Crystal	Symmetry	Case	Theory	Remark	Result	lab value
Fe2PtPd3Ni2	Amm2	-	DFT-PBEsol	-	density of states within about 0.2 eV of the Fermi level 0.831 states/eV per atom; spin polarisation near the Fermi level -60.07 %; largest spin moment on one atom 3.110 μB	-
trigonal Nb$_{6}$CN$_{2}$	P-3m1, No. 164	-2% (0001) biaxial strain	DFT-r2SCAN	doubtful: the average over energy may be far from the value at the Fermi level itself, and can even change the other way	density of states within about 0.2 eV of the Fermi level 0.430 states/eV per atom	-
trigonal ScBP$_{2}$	P-3m1, No. 164	under 7.5 GPa	AM05	-	density of states within about 0.2 eV of the Fermi level 0.274 states/eV per atom	-
cubic KSn$_{2}$	Fd-3m, No. 227	-	TPSS	doubtful	density of states within about 0.2 eV of the Fermi level 0.941 states/eV per atom	-
BaAl4	I4/mmm	-	DFT-PBEsol	-	density of states within about 0.2 eV of the Fermi level 0.269 states/eV per atom	-
hexagonal MoRh$_{3}$	P6$_{3}$/mmc, No. 194	in the unit cell of MoCo$_{3}$	DFT-PBE	doubtful	density of states within about 0.2 eV of the Fermi level 0.621 states/eV per atom	-
rhombohedral RhPt	R-3m, No. 166	+2.4% [1-100]/[11-20] shear strain	DFT (LDA)	-	density of states within about 0.2 eV of the Fermi level 1.673 states/eV per atom; mean Fermi velocity 4.356 10⁵ m/s	-
orthorhombic CoNiGeSi	Pmn2$_{1}$, No. 31	-	DFT-PBE	-	density of states within about 0.2 eV of the Fermi level 0.340 states/eV per atom	-
bcc wolfram	-	-	DFT-PBE	-	density of states within about 0.2 eV of the Fermi level 0.458 states/eV per atom; mean Fermi velocity 8.043 10⁵ m/s; shear modulus (Hill average) 157.2 GPa; Young's modulus (Hill average) 403.5 GPa; elastic constant C11 526.6 GPa; elastic constant C12 202.4 GPa	shear modulus = 150 GPa (approximate), Young's modulus = 406 GPa (wire), C11 = 523 GPa (cubic, single crystal, 298 K, adiabatic), C12 = 205 GPa (single crystal, 293 K)
Ag2PdSn	Pm	-	revPBE	-	density of states within about 0.2 eV of the Fermi level 0.355 states/eV per atom	-
tetragonal MnFePd$_{3}$Ni$_{3}$	P4mm, No. 99	biaxially strained by -1.5% in the (001) plane, cell otherwise fixed	DFT-PBE	-	density of states within about 0.2 eV of the Fermi level 0.670 states/eV per atom; spin polarisation near the Fermi level -34.59 %; largest spin moment on one atom 3.617 μB	-
monoclinic AuCu$_{3}$Sn$_{4}$	P2/m, No. 10	uniaxially strained by +3% along [100]	PW91	doubtful: the k-mesh, or the interpolation on it, may be too coarse	density of states within about 0.2 eV of the Fermi level 0.335 states/eV per atom	-
Sr2TiNbO6	I4/m	-	AM05	-	density of states within about 0.2 eV of the Fermi level 0.205 states/eV per atom	-
orthorhombic PdAuPb$_{4}$Sb$_{4}$	C222, No. 21	-	DFT-PBE	-	density of states within about 0.2 eV of the Fermi level 0.503 states/eV per atom	-
RuIr	R-3m	-	vdW-DF	-	density of states within about 0.2 eV of the Fermi level 1.019 states/eV per atom; mean Fermi velocity 6.489 10⁵ m/s	-
rhombohedral V$_{3}$S$_{2}$	R32, No. 155	in the unit cell of Ni$_{3}$S$_{2}$	DFT (LDA)	-	density of states within about 0.2 eV of the Fermi level 1.047 states/eV per atom	-
trigonal SnSi$_{2}$CGe$_{2}$	P3m1, No. 156	under 4 GPa	LDA (VWN)	-	density of states within about 0.2 eV of the Fermi level 0.284 states/eV per atom	-
CaZn2Ga2	P4/nmm	-	rSCAN	-	density of states within about 0.2 eV of the Fermi level 0.312 states/eV per atom	-
Ag	Fm-3m	-	SCAN	-	density of states within about 0.2 eV of the Fermi level 0.257 states/eV per atom; mean Fermi velocity 14.70 10⁵ m/s	-
tetragonal Ge$_{2}$SiC	P-4m2, No. 115	+2% (100) biaxial strain	GFN1-xTB (tight binding)	-	density of states within about 0.2 eV of the Fermi level 0.123 states/eV per atom; energy relative to the unstrained cell 7.656 meV/atom; mean in-plane stress, positive in tension 3.341 GPa	-
ZrWSe8	P422	-	DFT-PBE	-	density of states within about 0.2 eV of the Fermi level 0.295 states/eV per atom	-
ScGe2GaTe5	P3m1	-1% biaxial strain in the (0001) plane	DFT-r2SCAN	-	density of states within about 0.2 eV of the Fermi level 0.365 states/eV per atom	-
trigonal LaAl$_{2}$Ge$_{2}$	P-3m1, No. 164	+0.75% (0001) biaxial strain	DFT-PBEsol	-	density of states within about 0.2 eV of the Fermi level 0.361 states/eV per atom; energy relative to the unstrained cell 0.950 meV/atom; mean in-plane stress, positive in tension 0.819 GPa	-
hexagonal close-packed elemental ruthenium	-	-1.6% (10-10) biaxial strain	PW91	-	density of states within about 0.2 eV of the Fermi level 0.802 states/eV per atom; mean Fermi velocity 6.801 10⁵ m/s; energy relative to the unstrained cell 14.73 meV/atom; mean in-plane stress, positive in tension -11.39 GPa	-
orthorhombic AuAg$_{2}$In$_{2}$	Aea2, No. 41	-	LAK	-	density of states within about 0.2 eV of the Fermi level 0.367 states/eV per atom	-
Cu6InBi	Pmm2	-1.5% biaxial strain in the (001) plane	DFT (LDA)	-	density of states within about 0.2 eV of the Fermi level 0.270 states/eV per atom; energy relative to the unstrained cell 3.357 meV/atom; mean in-plane stress, positive in tension -2.433 GPa	-
orthorhombic TiTaSi$_{2}$	Pmm2, No. 25	-	DFT-PBEsol	-	density of states within about 0.2 eV of the Fermi level 0.556 states/eV per atom; mean Fermi velocity 4.926 10⁵ m/s	-
simple cubic Bi	Pm-3m	-	SCAN	-	density of states within about 0.2 eV of the Fermi level 0.523 states/eV per atom	-
orthorhombic Sc$_{3}$V$_{3}$Bi$_{2}$	Amm2, No. 38	-	optB88-vdW	doubtful	density of states within about 0.2 eV of the Fermi level 1.172 states/eV per atom	-
tetragonal HfWO$_{4}$	P4/mmm, No. 123	-	DFT-PBE	-	density of states within about 0.2 eV of the Fermi level 0.773 states/eV per atom	-
monoclinic Ga$_{2}$Al$_{2}$N$_{3}$As	Pm, No. 6	uniaxially strained by +2% along [100]	DFT-r2SCAN	-	density of states within about 0.2 eV of the Fermi level 0.052 states/eV per atom	-
HfMoN2	P-3m1	-1.6% biaxial strain in the (10-10) plane	DFT-r2SCAN	doubtful: the k-mesh, or the interpolation on it, may be too coarse	density of states within about 0.2 eV of the Fermi level 0.285 states/eV per atom; mean Fermi velocity 3.566 10⁵ m/s	-